- HgCdSSe (space group P3m1), -1.6% uniaxial deformation along [0001]: MACE-MPA-0 (machine-learned potential) average volume per atom 28.5 A^3/atom